Computed values

Crystal; Case; Functional; Remark; a_iso (17O, atom with the most spin, q = -1) [MHz]
interstitial O atom close to the interface of a-Al₂O₃ with bixbyite-type In₂O₃(001); 2.7 Å into the amorphous Al2O3 from interface 2, bonded to 1 Al + 1 In + 1 O at charge +2, bonded to 3 Al at charge -2; HSE; "one site in one model; the defect moves or rebonds away from this site; its depth differs with its charge; this method missed its lab check"; -30.8